Computed values

Si$_{0.5}$Ge$_{0.5}$(100)-(2×1) with one Cl per dimer atom, etch step (*Ge)2(*SiCl)GeCl + Cl(g) → Ge-Cl-Si, with the radical bridging the two atoms whose bond has parted (Cl• breaking the Ge-Si dimer bond, from the Ge side), site Ge initially bonded to Cl (2.16 Å), Ge (2.44 Å), Ge (2.45 Å) and Si (2.47 Å), 1.22 nm² cell
functional: r2SCAN+rVV10
remark: not checked against measurements; its electronic state is in doubt; one random arrangement of the alloy; other bonds change too; without the halogen atom's spin-orbit coupling
reaction energy (from the separated reactants to the product): -1.53 eV

hafnon (HfSiO$_4$), Ce$_{\mathrm{Hf}}$ center
functional: DD-RSH-CAM
remark: less sure for a partly filled d or f shell; the carriers may be the host's own; a charge may not be stable; not checked against measurements
transition level above valence band (-1/-2): 8.44 eV
transition level below conduction band (-1/-2): 0.45 eV

rutile TiO2 with 1 Ga for Ti and 1 P for Ti in 16 formula units, lowest arrangement found, stress-free, space group P1, the ideal rutile cell's axes a ≤ b, single domain at 0 K and fixed strain
functional: r2SCAN+rVV10 with PBEsol's Born charges and ε∞
remark: this method missed its lab check; the rutile cell can't hold a distortion that may lower it; the cell is polar, so this may be a frozen ferroelectric's response; undoped rutile TiO2 comes out much too soft
mean static permittivity: 144
static permittivity along a: 130
static permittivity along b: 130
static permittivity along c: 173

gas-phase oxygen transfer Ir(Me-amd)(CO)2 + N2O → IrO(Me-amd)(CO)2 + N2, Me-amd: N,N'-dimethylacetamidinate
functional: transition-state theory with Eckart tunneling on r2SCAN-D4//ωB97X-D3(BJ)
remark: the same calculation in ωB97M-V missed its lab check on rates; spin-contaminated; a far lower saddle may exist
log10 of the rate constant in cm³ molecule⁻¹ s⁻¹ (100 °C, high-pressure limit): -32.8
log10 of the rate constant in cm³ molecule⁻¹ s⁻¹ (200 °C, high-pressure limit): -28.8
log10 of the rate constant in cm³ molecule⁻¹ s⁻¹ (300 °C, high-pressure limit): -26.1
log10 of the rate constant in cm³ molecule⁻¹ s⁻¹ (400 °C, high-pressure limit): -24.1

monoclinic Ga$_2$O$_3$, Li$_{\mathrm{Ga}}$–Al$_{\mathrm{Ga}}$, charge -1, spin 1/2, on the Ga site with 4 O at a mean 1.84 Å and the Ga site with 6 O at a mean 2.00 Å, about C1 symmetry, nucleus: Al with 6 O at 1.78 to 2.05 Å, part of the defect, 4.31 Å from the atom with the most spin
functional: hybrid DFT (HSE06)
remark: the isotropic part lacks core polarization
principal ²⁷Al hyperfine value (smallest in size): -0.10 MHz
principal ²⁷Al hyperfine value (middle in size): -0.81 MHz
principal ²⁷Al hyperfine value (largest in size): -0.91 MHz

the reaction Ni(CH2CHCH2)(Cp)* → Ni(CH2CHCH)(Cp)* + H* on Ni-terminated δ-Ni2Si(100) (axes b < a < c) precovered with 1.9 CH2CHCH2 per nm², 1.05 nm² cell
functional: rev-vdW-DF2
remark: the layer rearranges into a higher form than its reference, and a lower one may exist
C-H distance in the transition state (breaking bond): 1.98 Å
magnitude of the transition state's imaginary frequency (rigid slab): 185 cm-1
net Bader charge on the adsorbate in the transition state: -0.73 e
zero-point correction to the forward barrier: -0.15 eV

cluster of 3 Re atoms on the bare GaN(10-10) surface, minimum-energy piled-up or vertical arrangement
functional: r2SCAN+rVV10
shortest Re-Re distance within the cluster: 2.27 Å
shortest distance to a surface N atom: 2.00 Å
net Bader charge on the cluster: 0.68 e
net Hirshfeld spin moment on the cluster: 0.9 μB
adhesion energy against the free cluster frozen in this shape (positive if bound): 6.92 eV

Bi_6 supported on hydroxylated α-Al$_2$O$_3$ (0001) with 15.3 bridging OH/nm², minimum-energy piled-up or vertical arrangement
functional: r2SCAN+rVV10
shortest Bi-Bi distance within the cluster: 3.00 Å
shortest distance to a surface H atom: 2.97 Å
net Bader charge on the cluster: 0.10 e
net Hirshfeld spin moment on the cluster: 0.0 μB
adhesion energy against the free cluster frozen in this shape (positive if bound): 1.03 eV

gaseous Al(iPr)2, name: diisopropylaluminium
functional: G0W0@ωB97X-D3(BJ)//ωB97X-D3(BJ)
remark: not checked against measurements
binding energy of occupied level 1 (counted from the highest, with levels of like energy grouped): 7.1 eV
binding energy of occupied level 2 (counted from the highest, with levels of like energy grouped): 8.7 eV
binding energy of occupied level 3 (counted from the highest, with levels of like energy grouped): 9.1 eV
binding energy of occupied level 4 (counted from the highest, with levels of like energy grouped): 10.8 eV
binding energy of occupied level 5 (counted from the highest, with levels of like energy grouped): 11.4 eV
binding energy of occupied level 6 (counted from the highest, with levels of like energy grouped): 12.0 eV

aqueous-phase hydrolysis of the Al-Sb linkage by H$_3$O⁺ in the Al(OH)$_2$(H$_2$O)-SbH$_2$ cluster representing AlSb, 1 M etchant, +3 explicit H2O, hydrolytic cleavage
functional: LC-ωPBE-D3(BJ)/SMD//B3LYP-D4
remark: this method missed its lab check; the change with temperature is unreliable; the metal has fewer neighbors than in many solids, so may react far more easily than its film; the metal may hold too few waters; ωB97M-V's barriers on metals are below measured ones
log10 of the Eyring rate per bond in s⁻¹ (80 °C, 1 mol/L of etchant): 7.2
log10 of the Eyring rate per bond in s⁻¹ (160 °C, 1 mol/L of etchant): 6.3

zincite (ZnO), V$_{\mathrm{O}}$–Ag$_{\mathrm{Zn}}$, charge +2, spin 1/2, about Cs symmetry, nucleus: Zn with 4 O at 1.96 to 1.98 Å, 3.52 Å from the atom with the most spin
functional: DD-PBE0 on HSE06 geometries
remark: the isotropic part lacks core polarization
isotropic ⁶⁷Zn hyperfine coupling a: -5.67 MHz
axial ⁶⁷Zn hyperfine coupling b (A∥ = a + 2b): 1.00 MHz

wurtzite AlN [No. 186], Mg$_{\mathrm{Al}}$–C$_{\mathrm{N}}$, charge 0, spin 1, about Cs symmetry, nucleus: Al with 3 N at 1.86 to 1.90 Å and 1 C at 1.95 Å, 1.95 Å from the atom with the most spin
functional: r2SCAN on HSE06 geometries
remark: the ground state is unsure; the isotropic part lacks core polarization
isotropic ²⁷Al hyperfine coupling a: -26.4 MHz
axial ²⁷Al hyperfine coupling b (A∥ = a + 2b): 0.69 MHz

4H-SiC(000-1) with all other sites capped by H, reaction SiF4(g) → SiF3* + F* (dissociative adsorption) at two neighbouring top atoms (bare C and bare C), A = 0.98 nm² per surface cell
functional: RPBE//r2SCAN+rVV10
remark: r2SCAN+rVV10 missed its lab check on barriers; a barrierless path may exist; a lower path may exist; its electronic state is in doubt
activation barrier (from the adsorbed state): 0.66 eV
transition-state energy (relative to the separated reactants): 0.82 eV
reverse barrier: 1.96 eV
overall barrier (largest rise from any state to a later one): 0.82 eV

diamond C(111):H surface (one H per top-layer C), band of the antisymmetric Hf-N stretch of N bonded to two C and Hf (mixed with the torsion of CH3 bonded to N; skeletal bend at N bonded to two C and Hf; 2 modes per cell) at the reacting site after the step C-H* + Hf(NMe2)4 → C-Hf(NMe2)3* + HNMe2, in-plane cell area of 0.9 nm²
functional: r2SCAN+rVV10
remark: the product may have lower forms; less sure, as it couples to atoms that were held
harmonic wavenumber (intensity-weighted mean): 303 cm-1

HfSiO$_4$/Si(001), O atom (bonded to 2 Si at 1.65 Å with an angle of 143°; 1.7 Å from the defect's centre; at the interface) at a Si dangling bond (backed by two Si and one O) (charge 0; spin moment 1 μB; 0.6 Å into the Si from the interface) in a stack
functional: r2SCAN ΔSCF on HSE06 geometries
remark: atoms' shifts narrowly missed their lab check; one small model of the interface; the mean of any spin-split line
core-level O 1s binding-energy shift (relative to the same atom without the defect): -0.09 eV

heavily titanium-doped ZnO (P63mc, 6.25% of the zinc replaced, 2.6×10²¹ dopant atoms/cm³), periodic neutral doping, host r2SCAN lattice, single mirror plane at the site, without spin-orbit coupling
functional: DFT (r2SCAN)
remark: not checked against measurements; another form is close in energy, and other methods may prefer it; one dopant per cell can't show mixed charge states
number of free electrons per dopant: 1